First-principles data

Formula  Method  Remark  Result
Ge in place of one Al atom 4.7 Å below the Al(111) surface  rev-vdW-DF2  -  z(Ge) − z(top atoms of clean surface) -4.62 Å; distance of Ge from the ideal lattice position 0.08 Å; minimum Ge–Al interatomic distance 2.80 Å; Bader charge on Ge -1.07 e; largest shift in a host atom's position 0.04 Å
Ge_Si defect in the topmost plane of the Si-terminated (110) surface of Mo3Si  rev-vdW-DF2  -  z(Ge) − z(top atoms of clean surface) 0.12 Å; distance of Ge from the ideal lattice position 0.12 Å; minimum Ge–Mo interatomic distance 2.64 Å; Bader charge on Ge -0.47 e; largest shift in a host atom's position 0.03 Å
Ge_Si in CoSi(100) (Co/Si-terminated, site depth 4.4 Å)  rev-vdW-DF2  -  z(Ge) − z(top atoms of clean surface) -4.38 Å; distance of Ge from the ideal lattice position 0.01 Å; minimum Ge–Co interatomic distance 2.35 Å; minimum Ge–Si interatomic distance 2.75 Å; Bader charge on Ge 0.20 e; largest shift in a host atom's position 0.05 Å
(111) face of rhodium with one germanium atom incorporated substitutionally in its first atomic layer  rev-vdW-DF2  -  z(Ge) − z(top atoms of clean surface) 0.05 Å; distance of Ge from the ideal lattice position 0.05 Å; minimum Ge–Rh interatomic distance 2.69 Å; Bader charge on Ge 0.34 e; largest shift in a host atom's position 0.02 Å
Ge_Al in RhAl(110) (Al/Rh-terminated, site depth 2.2 Å)  rev-vdW-DF2  -  z(Ge) − z(top atoms of clean surface) -2.17 Å; distance of Ge from the ideal lattice position 0.01 Å; minimum Ge–Rh interatomic distance 2.46 Å; Bader charge on Ge 0.45 e; largest shift in a host atom's position 0.09 Å
Ge in place of one Al atom 1.1 Å below the Al-terminated Al3Ti(110) surface  rev-vdW-DF2  -  z(Ge) − z(top atoms of clean surface) -0.98 Å; distance of Ge from the ideal lattice position 0.13 Å; minimum Ge–Ti interatomic distance 2.65 Å; minimum Ge–Al interatomic distance 2.78 Å; Bader charge on Ge -1.17 e; largest shift in a host atom's position 0.08 Å
substitutional Ge at the Ru site 2.2 Å below the Ru/Si-terminated (110) surface of CsCl-type RuSi  rev-vdW-DF2  metastable, as a structure with a displaced host atom lies lower  z(Ge) − z(top atoms of clean surface) -1.96 Å; distance of Ge from the ideal lattice position 0.25 Å; minimum Ge–Ru interatomic distance 2.55 Å; minimum Ge–Si interatomic distance 2.63 Å; Bader charge on Ge 0.13 e; largest shift in a host atom's position 0.48 Å
(111) face of palladium with one germanium atom incorporated substitutionally in its first atomic layer  rev-vdW-DF2  -  z(Ge) − z(top atoms of clean surface) -0.19 Å; distance of Ge from the ideal lattice position 0.19 Å; minimum Ge–Pd interatomic distance 2.60 Å; Bader charge on Ge 0.48 e; largest shift in a host atom's position 0.05 Å
germanium replacing one silicon atom 4.5 Å beneath the tetragonal MoSi2(110) surface terminated by molybdenum and silicon  rev-vdW-DF2  -  z(Ge) − z(top atoms of clean surface) -4.54 Å; distance of Ge from the ideal lattice position 0.02 Å; minimum Ge–Mo interatomic distance 2.62 Å; minimum Ge–Si interatomic distance 2.63 Å; Bader charge on Ge -0.16 e; largest shift in a host atom's position 0.04 Å
Ge in place of one Nb atom 4.1 Å below the Si-terminated NbSi2(10-12) surface  rev-vdW-DF2  -  z(Ge) − z(top atoms of clean surface) -3.84 Å; distance of Ge from the ideal lattice position 0.65 Å; minimum Ge–Si interatomic distance 2.53 Å; minimum Ge–Nb interatomic distance 2.76 Å; Bader charge on Ge -0.15 e; largest shift in a host atom's position 0.39 Å
Ge in place of one Ru atom 3.0 Å below the Ru(10-10) surface  rev-vdW-DF2  -  z(Ge) − z(top atoms of clean surface) -3.05 Å; distance of Ge from the ideal lattice position 0.05 Å; minimum Ge–Ru interatomic distance 2.66 Å; Bader charge on Ge 0.29 e; largest shift in a host atom's position 0.04 Å
Ge in place of one Ni atom 4.3 Å below the Al-terminated NiAl(100) surface  rev-vdW-DF2  run without spin, though it may be magnetic  z(Ge) − z(top atoms of clean surface) -4.11 Å; distance of Ge from the ideal lattice position 0.19 Å; minimum Ge–Ni interatomic distance 2.54 Å; minimum Ge–Al interatomic distance 2.63 Å; Bader charge on Ge -1.30 e; largest shift in a host atom's position 0.33 Å